Simulation summary

B$_6$Nb$_2$Y, thin film exposing the (10$\bar{1}$0) face, ~14 Å thick ({11-20} of the parent hexagonal lattice), outermost Nb replaced by Cr
functional: HISS
remark: doubtful
work function: 5.4 eV

PdNiIn2 (Fm-3m), (110) surface, 9.0 Å film
functional: hybrid DFT (HSE06)
work function: 4.5 eV

Nb2ZnAl3 (P63/mmc), (10-10) surface, 8.9 Å film
functional: DFT (PBEsol)
work function: 4.3 eV

cubic AlCo$_3$ (Fm$\bar{3}$m, cubic), (1 1 0)-oriented surface, t$_{film}$ = 4.0 Å
functional: hybrid DFT (HSE06)
remark: doubtful
work function: 4.3 eV

orthorhombic Si$_6$TaTi$_2$ (C222, orthorhombic), (0 0 1)-oriented surface, t$_{film}$ = 6.5 Å
functional: HSE03
work function: 3.9 eV

monoclinic Mg$_5$O$_6$V (C2/m, monoclinic), (0 1 0)-oriented surface, t$_{film}$ = 13.4 Å
functional: DFT (r2SCAN)
work function: 3.3 eV

tetragonal AgGe$_2$Hf (P4/nmm, tetragonal), (1 0 1)-oriented surface, t$_{film}$ = 7.1 Å
functional: r2SCAN+rVV10
work function: 4.9 eV

monoclinic InPdPt (C2/m, monoclinic), (0 1 0)-oriented surface, t$_{film}$ = 4.1 Å
functional: r2SCAN+SOC
work function: 4.6 eV

zeta′-Au$_5$Sn, (10$\bar{1}$0)-oriented surface, t$_{film}$ = 7.4 Å
functional: DFT (PBEsol)
work function: 4.9 eV

tetragonal CuMoPt$_2$ (P4/mmm, tetragonal), (1 1 0)-oriented surface, t$_{film}$ = 3.9 Å
functional: SOGGA
work function: 5.1 eV

Au$_2$Cu$_8$Ge, thin film exposing the (100) face, ~13 Å thick, indexed on the ordered crystal's axes, outermost Au replaced by Hg
functional: hybrid DFT (HSE06)
work function: 4.6 eV

orthorhombic La$_3$Sb$_2$Sn (Immm, orthorhombic), (1 0 0)-oriented surface, t$_{film}$ = 9.0 Å
functional: DFT (r2SCAN)
remark: doubtful
work function: 3.6 eV